| Compound | Functional | Remark | Common logarithm of the rate constant of the back reaction in s⁻¹ per site, at 300 °C and unit coverages |
|---|---|---|---|
| *MoO(CH3)Cl2 + *H → *MoOCl2 + *CH4 on Mo(110) | harmonic transition-state theory on rev-vdW-DF2 | this method missed its lab check on barriers; a lower path, on which other bonds change too, may exist; the barrier may be far too high, as the path may not begin at the reactant's lowest pose; further bonds break past the saddle | -0.1 |